Compound, Space group, System, Method, Remark, Work function [eV]
TiTaSn, -, "(001)-oriented film, ~7 Å thick, outermost Sn replaced by Al", GGA-PBEsol, -, 4.39
antimony selenide (Sb2Se3), -, "Bi atom occupying a Se lattice site (site 1 of 2) in a sheet, site fraction 1/18", GGA-PBEsol, doubtful: the result may have an error that comes from the set-up or the analysis, 4.43
MoFe2Pt3(101) slab, "P4/mmm, tetragonal", thickness t = 10.5 Å, WC, -, 4.59
PtCu4Ga(10-10) slab, "P-3m1, trigonal", thickness t = 14.4 Å, r2SCAN meta-GGA, -, 4.82
tantalum hemicarbide (Ta2C), "P-31m, trigonal", "(10-10) surface, thickness t = 17.1 Å", HSE06 hybrid DFT, -, 3.39
Ca2LaAg2Ge2(11-20) slab, "R-3m, rhombohedral", thickness t = 4.6 Å, r²SCAN+SOC, -, 3.06
Mg4Au3In(10-10) slab, "R-3m, rhombohedral", thickness t = 6.8 Å, HISS, "doubtful: the cells may differ in a second way, such as a distortion that only some of them made, so their differences needn't come from the stated change", 3.94
Sc3RhGa3Si2, P-62m, "(10-10) surface, 11.3 Å film", GGA-PBEsol, -, 3.52